ScTiC2 (R-3m, No. 166) was studied in PBEsol, where its cell length a equals 3.136 angstrom, its cell length c equals 15.57 angstrom, its density ρ equals 4.390 g/cm³, its avg. NN distance r_NN equals 2.199 angstrom, its distance from titanium to the closest atom in its first coordination shell equals 2.169 angstrom and its maximum first-shell Ti–neighbour separation r_max equals 2.169 angstrom.
Fe3CoNi2 (C2/m) (+1% biaxial strain in the (001) plane) was studied in PBE, where its cell length a equals 7.940 angstrom, its lattice constant b equals 3.638 angstrom, its cell length c equals 9.977 angstrom, its density ρ equals 8.331 g/cm³, its avg. NN distance r_NN equals 2.489 angstrom and its distance from nickel to the closest atom in its first coordination shell equals 2.489 angstrom.